- Li₄O₄Ru (space group I4/m, #87): HSE06 hybrid DFT formation enthalpy -1.6 eV per atom
- CoCrGe₃Mn₃ (space group P6₃22, #182): DFT (PBEsol) formation enthalpy -0.1 eV per atom
- NbV5 (space group P-3m1): PET-OMat-S (machine-learned potential) formation enthalpy 0.0 eV per atom
- SeTe₂ (space group P6₃mc, #186), Cmc21 symmetry before relaxation: RPA@r²SCAN formation enthalpy 0.1 eV per atom